DFT results

Calculations on the transition state of the gas-phase protolysis Ru(dmpd)2 + CH3OH → Ru(CH3O)(dmpd) + Hdmpd (singlet path; Hdmpd: 2,4-dimethyl-1,3-pentadiene, dmpd: 2,4-dimethylpentadienyl) with ωB97X-D3(BJ) yield an incipient H–C bond distance of 1.32 Å and a Mayer bond order (MBO) of the H–C bond being formed of 0.60.
Calculations on a Zn atom (bonded to 5 O; to 4 O without the defect; 2.41 Å from the defect) at interstitial H (charge -1; as a hydroxyl; nearest metals Zn at 2.4 Å, Zn at 2.6 Å, Ga at 2.7 Å, In at 2.7 Å and In at 3.0 Å) in a-InGaZnO (In:Ga:Zn = 3:2:1) with r²SCAN (remark: not checked against measurements; a learned potential made the glass; metals trap two of the electrons, and in HSE06 such forms are almost never as stable as charge +1; includes a lasting rearrangement of the glass; without the cell's charged background, about 0.2 eV higher per unit of positive charge; with the core hole its sign may differ) yield an initial-state ΔBE(Zn 1s) vs. the Zn mean in the defect-free film of -0.34 eV and a change in the atom's initial-state Zn 1s binding energy on introducing the defect of -0.42 eV.
With PBEsol, we obtain for (Ba,Mo)-codoped HfO2 in the non-polar Pbcn phase, with Ba on 3.12% and Mo on 3.12% of cation sites (stress-free, one quasi-random Hf30BaMoO64 cell) (remark: not checked against measurements) a pseudocubic lattice parameter, shortest axis of 4.925 Å, a median of the three pseudocubic lattice parameters of 5.207 Å and a longest pseudocubic axis of 5.715 Å.
With r2SCAN on r2SCAN+rVV10 geometries, we obtain for the reaction In-O + H2 → In-H + H-O of one molecule with one In-O bond in amorphous InGaZnO4 (mean over 3 typical bonds) (remark: the same calculation in r2SCAN+rVV10 missed its lab check on reaction energies; a learned potential made the glass; the search is unsure in glasses with a metal; reducing the cations instead may be far more favourable) a ΔE_rxn (vs. free molecule + empty glass, negative = favourable) of 1.32 eV.